r2SCAN predicts that Y2PdGa in P21/m has an ε2^inter(0.5 eV) of 46, an ε2^inter(0.75 eV) of 51, an ε2^inter(1 eV) of 46, an ε2^inter(1.25 eV) of 31, an ε2^inter(1.5 eV) of 24 and an ε2^inter(2 eV) of 13.

r2SCAN gives Ca2NiPt3Sb4 in P-4m2 an ε2^inter(3 eV) of 9.2 and an ε2^inter(5 eV) of 8.0.

r2SCAN gives Sc2Mn3Si in P63/mmc an ε2^inter(3 eV) of 12 and an ε2^inter(5 eV) of 8.0.

r2SCAN predicts that Ni2Sn2Sb in P21/m has an ε2^inter(0.5 eV) of 84, an ε2^inter(0.75 eV) of 48, an ε2^inter(1 eV) of 47, an ε2^inter(1.25 eV) of 42, an ε2^inter(1.5 eV) of 34 and an ε2^inter(2 eV) of 26.

r2SCAN gives Y3Ir2Au in P4/mmm an ε2^inter(0.5 eV) of 73, an ε2^inter(0.75 eV) of 42, an ε2^inter(1 eV) of 31, an ε2^inter(1.25 eV) of 22, an ε2^inter(1.5 eV) of 16 and an ε2^inter(2 eV) of 9.0.

r2SCAN gives Er6Zn23 in Fm-3m an ε2^inter(0.5 eV) of 56, an ε2^inter(0.75 eV) of 46, an ε2^inter(1 eV) of 46, an ε2^inter(1.25 eV) of 43, an ε2^inter(1.5 eV) of 41 and an ε2^inter(2 eV) of 24.

r2SCAN+rVV10 gives Y5BiTe5 in C2/m an ε2^inter(3 eV) of 8.0 and an ε2^inter(5 eV) of 8.9.

r2SCAN predicts that AgInGaSn in Pmm2 has an ε2^inter(0.5 eV) of 97, an ε2^inter(0.75 eV) of 78, an ε2^inter(1 eV) of 57, an ε2^inter(1.25 eV) of 53, an ε2^inter(1.5 eV) of 43 and an ε2^inter(2 eV) of 20.

r2SCAN predicts that Sc3Ir2Si4 in C2/m has an ε2^inter(0.5 eV) of 51, an ε2^inter(0.75 eV) of 34, an ε2^inter(1 eV) of 27, an ε2^inter(1.25 eV) of 24, an ε2^inter(1.5 eV) of 21 and an ε2^inter(2 eV) of 18.

r2SCAN+rVV10 gives Sr2AuAs in Amm2 an ε2^inter(3 eV) of 11 and an ε2^inter(5 eV) of 6.1.

r2SCAN gives Zr6InGa in Pm-3 an ε2^inter(3 eV) of 11 and an ε2^inter(5 eV) of 7.6.

r2SCAN predicts that TiRuRh6 in P4/mmm has an ε2^inter(3 eV) of 23 and an ε2^inter(5 eV) of 5.7.

r2SCAN predicts that ErCoIn5 in P4/mmm has an ε2^inter(3 eV) of 18 and an ε2^inter(5 eV) of 7.0.

r2SCAN gives ThTiPt4Al2 in R-3m an ε2^inter(0.5 eV) of 65, an ε2^inter(0.75 eV) of 77, an ε2^inter(1 eV) of 60, an ε2^inter(1.25 eV) of 33, an ε2^inter(1.5 eV) of 28 and an ε2^inter(2 eV) of 21.

r2SCAN gives FeCoNiGa in F-43m an ε2^inter(3 eV) of 11 and an ε2^inter(5 eV) of 6.6.

r2SCAN predicts that YbIr2Si2 in I4/mmm has an ε2^inter(3 eV) of 9.5 and an ε2^inter(5 eV) of 8.3.

r2SCAN+rVV10 gives YZrTe4 in P2/m an ε2^inter(3 eV) of 5.2 and an ε2^inter(5 eV) of 7.6.

r2SCAN gives Zr3Cu2 in P4/mmm an ε2^inter(0.5 eV) of 87, an ε2^inter(0.75 eV) of 65, an ε2^inter(1 eV) of 38, an ε2^inter(1.25 eV) of 31, an ε2^inter(1.5 eV) of 25 and an ε2^inter(2 eV) of 17.

r2SCAN predicts that YMg2GaGe2 in Pmc21 has an ε2^inter(3 eV) of 17 and an ε2^inter(5 eV) of 7.4.

r2SCAN gives Nb2Fe3Sn in P63/mmc an ε2^inter(3 eV) of 16 and an ε2^inter(5 eV) of 7.8.

r2SCAN predicts that VFeAl in I4mm has an ε2^inter(0.5 eV) of 26, an ε2^inter(0.75 eV) of 40, an ε2^inter(1 eV) of 38, an ε2^inter(1.25 eV) of 17, an ε2^inter(1.5 eV) of 24 and an ε2^inter(2 eV) of 21.

r2SCAN+rVV10 gives Sr2CuAsP in Pmmn an ε2^inter(3 eV) of 9.2 and an ε2^inter(5 eV) of 6.7.

r2SCAN predicts that PtCu2Au6 in C2/m has an ε2^inter(0.5 eV) of 47, an ε2^inter(0.75 eV) of 29, an ε2^inter(1 eV) of 15, an ε2^inter(1.25 eV) of 12, an ε2^inter(1.5 eV) of 12 and an ε2^inter(2 eV) of 12.

r2SCAN gives La2Zn7Ga in P-4m2 an ε2^inter(0.5 eV) of 69, an ε2^inter(0.75 eV) of 41, an ε2^inter(1 eV) of 27, an ε2^inter(1.25 eV) of 25, an ε2^inter(1.5 eV) of 20 and an ε2^inter(2 eV) of 18.

r2SCAN gives HfNi2ZnAl4 in I4/mmm an ε2^inter(3 eV) of 17 and an ε2^inter(5 eV) of 11.

r2SCAN gives ScRh4Zn8 in I4/mmm an ε2^inter(0.5 eV) of 78, an ε2^inter(0.75 eV) of 28, an ε2^inter(1 eV) of 23, an ε2^inter(1.25 eV) of 17, an ε2^inter(1.5 eV) of 12 and an ε2^inter(2 eV) of 9.8.

r2SCAN predicts that CuIn2S4 in Fd-3m has an ε2^inter(3 eV) of 1.9 and an ε2^inter(5 eV) of 8.2.

r2SCAN gives Cu3Au-type Mn3Sb an ε2^inter(3 eV) of 13 and an ε2^inter(5 eV) of 10.

r2SCAN predicts that Nb3PdAu in I4mm has an ε2^inter(0.5 eV) of 76, an ε2^inter(0.75 eV) of 60, an ε2^inter(1 eV) of 38, an ε2^inter(1.25 eV) of 30, an ε2^inter(1.5 eV) of 32 and an ε2^inter(2 eV) of 27.

r2SCAN predicts that BaLaPd2Zn2 in P-3m1 has an ε2^inter(0.5 eV) of 46, an ε2^inter(0.75 eV) of 33, an ε2^inter(1 eV) of 35, an ε2^inter(1.25 eV) of 25, an ε2^inter(1.5 eV) of 21 and an ε2^inter(2 eV) of 10.

r2SCAN gives Sr4Ca4Mg in I4/mmm an ε2^inter(0.5 eV) of 57, an ε2^inter(0.75 eV) of 29, an ε2^inter(1 eV) of 19, an ε2^inter(1.25 eV) of 14, an ε2^inter(1.5 eV) of 13 and an ε2^inter(2 eV) of 4.6.

r2SCAN predicts that SrCa3Pd in Pm-3m has an ε2^inter(0.5 eV) of 39, an ε2^inter(0.75 eV) of 29, an ε2^inter(1 eV) of 28, an ε2^inter(1.25 eV) of 22, an ε2^inter(1.5 eV) of 14 and an ε2^inter(2 eV) of 7.3.